Simulation summary

RbSeH [P21/m]
functional: r2SCAN+rVV10
atomic volume: 28 Å^3/atom

Sc2Mg2Hf3 [#65]
functional: r2SCAN
atomic volume: 24 Å^3/atom

Ta2AuAl [#47]
functional: r2SCAN
atomic volume: 17 Å^3/atom

MoCrGaC [#187]
functional: r2SCAN
atomic volume: 13 Å^3/atom

BaIn6 [#125]
functional: r2SCAN
atomic volume: 30 Å^3/atom

Tl2CuBr4 [P4/mmm]
functional: r2SCAN+U+rVV10
atomic volume: 33 Å^3/atom

La6IrPd5 [#71]
functional: r2SCAN
atomic volume: 24 Å^3/atom

Ce2I3Br2 [C2/m]
functional: r2SCAN+U
atomic volume: 38 Å^3/atom